First-principles data

| crystal | symmetry | theory | density of states at the Fermi energy [per eV per atom] |
|---|---|---|---|
| Ca7 Ge13 Ni4 | P4/m, tetragonal | r2SCAN | 0.42 |
| N2 Sn1 Y3 | P6_3/mmc, hexagonal | r2SCAN | 0.20 |
| Au1 Ga4 Ir1 Y2 | Amm2, orthorhombic | r2SCAN | 0.35 |
| BaPd6As4 | P-6m2 | r2SCAN | 0.57 |
| Ag3 Ga1 La1 | Cmcm, orthorhombic | r2SCAN | 0.50 |
| MnFeSb | Pnma | r2SCAN | 0.32 |
| CaFeRh | Imma | r2SCAN | 0.76 |
| Ge1 Pd8 Te2 | C2/m, monoclinic | r2SCAN | 0.37 |
| Bi1 Zr3 | P2_1/m, monoclinic | r2SCAN | 0.83 |
| Ag6 Ca1 Ge2 | P4/mmm, tetragonal | r2SCAN | 0.31 |
| Co1 S6 Zr3 | R-3, rhombohedral | r2SCAN | 0.34 |
| YPdSn | Pnma | r2SCAN | 0.43 |